Pd2Si (space group P-62m), (10-10) surface, 5.6 Å film by DFT (PBEsol) (remark: doubtful) → density of electronic states g(E) within roughly 0.2 eV on either side of the Fermi level 0.316 states/eV per atom
InP, (001) film, thickness of about 14 Å, with substitution of the outermost In by Al by DFT-LDA (remark: doubtful) → density of electronic states g(E) within roughly 0.2 eV on either side of the Fermi level 0.547 states/eV per atom
(010) HfTa2ZrNbC5 surface (space group Imm2), 9.0-Å-thick slab by DFT (r2SCAN) → density of electronic states g(E) within roughly 0.2 eV on either side of the Fermi level 0.237 states/eV per atom
(100) NbW2CN2 surface (space group C2), 12.1-Å-thick slab by DFT (r2SCAN) → density of electronic states g(E) within roughly 0.2 eV on either side of the Fermi level 0.336 states/eV per atom
rock-salt HfN (space group Fm-3m), (001) surface, 9.0 Å film by DFT (PBEsol) → density of electronic states g(E) within roughly 0.2 eV on either side of the Fermi level 0.435 states/eV per atom
(11-20) CoCu2 surface (space group P-3m1), 6.2-Å-thick slab by DFT (PBEsol) → density of electronic states g(E) within roughly 0.2 eV on either side of the Fermi level 0.873 states/eV per atom, spin polarisation of the electronic states near the Fermi level -62.36 %, highest spin moment of any atom 1.774 μ_B
Ti2HfCN2 (space group I4/mmm) by DFT (PBE) → density of electronic states g(E) within roughly 0.2 eV on either side of the Fermi level 0.364 states/eV per atom
NaTl-type LiZn by DFT (PBE) → density of electronic states g(E) within roughly 0.2 eV on either side of the Fermi level 0.316 states/eV per atom, average Fermi velocity 9.954 10⁵ m/s